At the r2SCAN with HSE06 band edges level, B substituting for Si (B_Si) in β-silicon nitride shows a luminescence band width at room temperature for capture of an electron by the defect with charge 0 of 0.66 eV.
According to r2SCAN with HSE06 band edges, S on As's site in ZnAs2 in P43212 (site 8b at 0.0 0.98 0.87) has an emission FWHM at room temperature for hole capture in charge state 0 of 0.38 eV.
According to DFT-r2SCAN, the random-alloy phase of Ta0.5Ho0.5B2 in No. 191 has a volume per atom of 10 Å³/atom.
According to DFT-r2SCAN, the (101) facet of Ti2Cu2Nd2Ba2O11 in No. 123 (top layer a half layer of Nd, then CuO2) has a Δz of surface Nd (positive away from the slab center) of -0.46 Å.
According to r2SCAN with HSE06 band edges, Li substituting for Ca (Li_Ca) in InCa3P3 in No. 62 (4c site (0.27, 0.25, 0.29)) (remark: further charges may be stable) has an unpaired-spin count for q = 0 of 1 and an unpaired-spin count for q = -1 of 0.00.
According to DFT-r2SCAN, the (110) surface of RbCuO in I4/mmm (ending in 2 Rb over CuO2) has a surface energy σ of 0.2 J m-2.
According to DFT-HSE06, the (110) facet of GaMg2PN4 in No. 31 (top layer Ga, then N, from the bulk band edges) has a conduction band minimum below the vacuum level of 1.0 eV.
According to r2SCAN+rVV10, a neutral Cd-site vacancy (V_Cd) in ordered Hg0.125Cd0.875Te in No. 216 (24g (0.0, 0.25, 0.25), cadmium-rich growth) has a change in total magnetization of 0.0 μ_B.
At the r2SCAN with HSE06 band edges level, Mg on Li's site in Li4UO5 in I4/m shows an emission FWHM at room temperature for hole capture in charge state 0 of 0.49 eV.
At the r2SCAN+rVV10 with HSE06 band edges level, a Se-site vacancy (V_Se) in In4CdAs4Se in No. 160 (Δμ at the growth limit of lowest defect ΔHf) shows a charge-state +2 formation energy (EF at the VB maximum) of 1.27 eV, a charge-state +1 formation energy (EF at the VB maximum) of 1.52 eV, a charge-state 0 formation energy (EF at the VB maximum) of 1.41 eV and a charge-state -1 formation energy (EF at the VB maximum) of 2.48 eV.
According to DFT-HSE06, the (11-20) facet of IrSc6O12 in No. 148 (top layer Sc, then O, from the bulk band edges) has a conduction band minimum below the vacuum level of 3.5 eV.
At the DD-RSH-CAM level, Cr substituting for Ga (Cr_Ga) in indium gallium zinc oxide (ZnInGaO4) in No. 160 shows a zero-phonon energy for electron capture at a centre of charge +1 of 2.76 eV, a reorganisation energy λ for electron capture by a centre of charge +1 of 1.52 eV, an avg. phonon energy (e⁻ capture at q = +1) of 90 meV, a Huang–Rhys factor S (lower bound, electron capture, q = +1) of 16.9, a classical barrier for nonradiative electron capture in the +1 charge state of 0.25 eV and a free-to-bound emission peak (radiative electron capture, initial q = +1) of 1.24 eV.
At the r2SCAN+rVV10 level, C10H8Cl2Cu2N2 in No. 14 shows a nearest-neighbour bond length d(H–C) of 1.08 Å, a nearest-neighbour bond length d(N–C) of 1.35 Å, a shortest C–C bond length of 1.38 Å, a nearest-neighbour bond length d(N–Cu) of 1.93 Å and a nearest-neighbour bond length d(Cu–Cl) of 2.29 Å.
At the DFT-HSE06 level, In on Ga's site next to interstitial N in wurtzite GaN in P63mc (remark: In_Ga–N_i(-1) is lower with its parts further apart) shows a binding energy Eb (energy released on pairing) for In_Ga[0] + N_i[−1] ⇌ (In_Ga-N_i)[−1] of -0.28 eV.
According to DFT-r2SCAN, the (110) surface of Hf4N in Pm-3m (ending in half a plane of Hf over Hf2N) has a mean of the two principal surface stresses (tension positive) of 1.3 N/m.
According to r2SCAN+U, the (010) surface of NiNb2O6 in Pbcn (ending in 6 O over Ni) has a local moment on the nickel atoms nearest the surface of 1.65 μ_B.
According to r2SCAN+rVV10, the (100) facet of DyLiRb2Br6 in No. 225 (top layer a half layer of Rb2Br2, then LiDyBr4, from the bulk band edges) (remark: 4f levels left out) has a conduction band minimum below the vacuum level of 1.5 eV.
At the DFT-HSE06 level, Ga on Al's site next to Si on Al's site in α-Al2O3 in R-3c shows a total spin moment for q = +1 of 0 μ_B and a total spin moment for q = -1 of 0 μ_B.
According to DFT-r2SCAN, the (001) facet of AlFeMn2 in No. 44 (top layer MnAl, then MnFe) has a WF of 4.4 eV.
At the r2SCAN with HSE06 band edges level, the H interstitial (H_i) in silicon carbide (SiC) in No. 156 (Δμ at the growth limit of lowest defect ΔHf) shows a charge-state +1 formation energy (EF at the VB maximum) of 1.30 eV, a charge-state 0 formation energy (EF at the VB maximum) of 3.71 eV and a charge-state -1 formation energy (EF at the VB maximum) of 4.86 eV.
At the DFT-HSE06 level, the (001) facet of BiGaPd2Zr2 in No. 122 (top layer Zr, then GaBi, from the bulk band edges) shows a VBM depth below vacuum of 4.3 eV.
At the DFT-r2SCAN level, the (0001) facet of SrHfB2O6 in No. 148 (top layer a half layer of Sr, then BO3) shows a Δz of surface Sr (positive away from the slab center) of -0.71 Å.
According to RPA+ on r2SCAN's orbitals, Ge_i diffusion in zinc telluride (ZnTe) (q = 0) (remark: The lowest form's or the saddle's largest moves, in the smaller cell and then in HSE06, add up to over 0.8 Å, so HSE06's value is less sure; this method missed its lab check) has a migration barrier in all three dimensions of 0.45 eV.
According to DFT-r2SCAN, the random-alloy phase of ZnS0.923O0.077 in No. 216 has an E_f of -1.0 eV per atom.
At the PBE0 level, the Zr-Ba pair (Zr_Hf–Ba_Hf) in monoclinic hafnium oxide in No. 14 (remark: the host may rearrange around Ba_Hf–Zr_Hf(0); the host may rearrange around Ba_Hf(0)) shows a binding energy Eb (energy released on pairing) for Ba_Hf[0] + Zr_Hf[0] ⇌ (Ba_Hf-Zr_Hf)[0] of 0.04 eV.
At the r2SCAN+rVV10 with HSE06 band edges level, a Si-site vacancy (V_Si) in ordered MgSn0.5Si0.5As2 in No. 82 shows an unpaired-spin count for q = +2 of 0.00, an unpaired-spin count for q = +1 of 1, an unpaired-spin count for q = 0 of 0.00 and an unpaired-spin count for q = -2 of 0.00.
According to DFT-r2SCAN, a neutral La-site vacancy (V_La) in 3R-CuLaO2 (under lanthanum-rich conditions) has a formation energy E_f of 11.1 eV.
At the DFT-r2SCAN level, ordered Hf0.5Ti0.5CuSn2 in No. 99 shows a volume per atom of 19 Å³/atom.
According to DFT-r2SCAN, the (001) facet of ordered W0.5Mo2.5Al in No. 115 (top layer Mo2Al, then W) has a WF of 4.7 eV.
According to DFT-r2SCAN, the (001) facet of ruthenium diboride (RuB2) in No. 59 (top layer Ru, then 2 B) has a surface energy σ of 2.9 J m-2.
According to r2SCAN with HSE06 band edges, a N-site vacancy (V_N) in ordered Ga0.5Al0.5N in No. 156 (Wyckoff position 1b at (1/3, 2/3, 0.87)) has a trap level Et − Ev (0/−1) of 3.84 eV and a trap depth Ec − Et (0/−1) of 0.37 eV.
At the r2SCAN with HSE06 band edges level, an O-site vacancy (V_O) in CsSbP2O8 in No. 147 (Wyckoff 2d, x = 1/3, y = 2/3, z = 0.15) (remark: further charges may be stable) shows a zero-phonon energy for electron capture at a centre of charge +1 of 3.00 eV, a reorganisation energy λ for electron capture by a centre of charge +1 of 1.38 eV, an avg. phonon energy (e⁻ capture at q = +1) of 71 meV, a Huang–Rhys factor S (lower bound, electron capture, q = +1) of 19.4, a classical barrier for nonradiative electron capture in the +1 charge state of 0.48 eV and a free-to-bound emission peak (radiative electron capture, initial q = +1) of 1.62 eV.